According to r2SCAN+rVV10, SrIrSb2 (Cmcm) has a CIELAB lightness of 71, a CIE a* of -1, a b* value of 1 and a C* of 1. At the r2SCAN shifted to the HSE06 gap level, BaMg2N2 (P-3m1) shows a theoretical offset of the absorption onset above the band gap of 0.36 eV, an E_onset (direct absorption, α = 10/μm) of 2.52 eV, an α_direct at λ = 589 nm of 0.00 per μm and a photovoltaic efficiency limit of a 0.5 μm film from direct optical transitions of 13.3 %. According to DFT-r2SCAN, V2Ni5Ir (Pbam) has a total magnetic moment per atom of 0.00 μ_B/atom. According to DFT-r2SCAN, Ti6CuSe2 (P-62m) has a D(EF) of 0.54 per eV per atom. According to r2SCAN+rVV10, NiPd2Se6 (C2/m) has a 3d-projected local density of states at the Fermi level per eV per nickel atom of 0.27, a 4d-projected local density of states at the Fermi level per eV per palladium atom of 0.18 and a 4p-projected local density of states at the Fermi level per eV per selenium atom of 0.28. According to DFT-r2SCAN, BaRhAl11 (C2/m) has a n(Ba 5p) per atom summed over filled states of 5.9, a band center ε_5p − EF of occupied Ba states of -13.39 eV, a n(Rh 4d) per atom summed over filled states of 8.5, a band center ε_4d − EF of occupied Rh states of -3.34 eV, a n(Al 3p) per atom summed over filled states of 2.2 and a band center ε_3p − EF of occupied Al states of -4.08 eV. At the DFT-r2SCAN level, BaMnCuAs2 (I-4m2) shows a worst-axis ρ0λ of 48.0 ×10⁻¹⁶ Ω m² and a transport spin polarization of 100 %. At the DFT-r2SCAN level, LiPbNpO5 (C2/c) shows a shortest Np–O distance of 1.88 Å, a shortest Li–O distance of 2.00 Å and a shortest Pb–O distance of 2.31 Å. According to DFT-r2SCAN, CsZrF5 (P4/mmm) has an energy separation between the two highest valence bands of 0.32 eV. According to DFT-r2SCAN, SrCeV2O8 (I-4m2) has a n(O 2p) per atom summed over filled states of 4.8 and an occupied O 2p band centre relative to the VBM of -1.78 eV. According to r2SCAN+U shifted to the HSE06 gap, β-nickel oxalate has an E_onset (direct absorption, α = 1/μm) of 5.18 eV, a theoretical offset of the absorption onset above the band gap of 0.13 eV, an E_onset (direct absorption, α = 10/μm) of 5.28 eV, an α_direct at λ = 589 nm of 0.00 per μm and a photovoltaic efficiency limit of a 0.5 μm film from direct optical transitions of 0.0 %. According to DFT-r2SCAN, Ag6AuBi (P-6m2) has a shortest Ag–Ag distance of 2.85 Å, a shortest Ag–Au distance of 2.97 Å and a shortest Ag–Bi distance of 3.00 Å. At the r2SCAN+rVV10 level, Ca5MgTe6 (C2/m) shows a second-order elastic constant C46 of 7.4 GPa. According to r2SCAN+rVV10, La4IrAsTe2 (P2/m) has an As-site Vzz of -4.74 ×10²¹ V/m², an asymmetry parameter η of the As EFG tensor of 0.38, a modulus of the arsenic nuclear quadrupole coupling e²Qq/h of 35.6 MHz and a frequency of the uppermost As NQR line of 18.2 MHz. At the DFT-r2SCAN level, Y3Ag4Ga4 (Immm) shows a real permittivity ε′ at 633 nm of -4.0 and an ε2 at 633 nm of 11. According to DFT-r2SCAN, SrPt2CuAl (I-4m2) has a Fermi-level density of states g(EF) in the presence of SOC of 0.43 per eV per atom. At the r2SCAN+rVV10 level, LiPbVO4 (P21/m) shows a convex hull distance ΔE_hull of 46 meV per atom, a cohesive energy of 5.25 eV per atom, a ρ of 5.65 g/cc and a SOC-corrected formation energy of -2.199 eV per atom. According to DFT-r2SCAN, Ba2Zr2O5 (P4/mmm) (remark: metallic, and in good metals electrons carry most of the heat) has a bulk/shear modulus ratio of 1.48, a longitudinal acoustic velocity of 6.06 km/s, a S-wave velocity VS of 3.61 km/s, an average sound velocity of 4.00 km/s, a T_Debye of 470 K and a minimum lattice thermal conductivity κ_min of 1.1 W/(m·K). According to r2SCAN shifted to the HSE06 gap + spin-orbit coupling, K2Hg2PtCl8 (C2/m) has an E_onset (direct absorption, α = 1/μm) of 3.11 eV, a theoretical offset of the absorption onset above the band gap of 0.23 eV, an E_onset (direct absorption, α = 10/μm) of 5.33 eV, an α_direct at λ = 589 nm of 0.00 per μm and a photovoltaic efficiency limit of a 0.5 μm film from direct optical transitions of 3.2 %. At the DFT-r2SCAN level, ErHg (Pm-3m) shows a shear modulus μ of 31.6 GPa, a Young's modulus (Y) of 83.6 GPa, a lateral contraction ratio ν of 0.32, a ρ of 12.5 g/cc, a K of 78.5 GPa and a universal elastic anisotropy (AU) of 0.67. At the r2SCAN+U level, La2EuH8 (Immm) shows a mean combined spin moment of each Eu atom and the polarization it induces of 6.99 Bohr magnetons. According to r2SCAN+U shifted to the HSE06 gap, NaLaCoWO6 (P21) has an E_onset (direct absorption, α = 1/μm) of 3.82 eV, a theoretical offset of the absorption onset above the band gap of 0.21 eV, an E_onset (direct absorption, α = 10/μm) of 4.25 eV, an α_direct at λ = 589 nm of 0.00 per μm and a photovoltaic efficiency limit of a 0.5 μm film from direct optical transitions of 0.4 %. At the r2SCAN+U level, Ag3CoF6 (P21/c) shows a second-order elastic constant C46 of -2.7 GPa. According to DFT-r2SCAN, Hf3Pd4Bi4 (I-42m) has a m* of holes parallel to the (001) plane of 0.43 mₑ and a hole eff. mass (c direction) of 1.3 mₑ.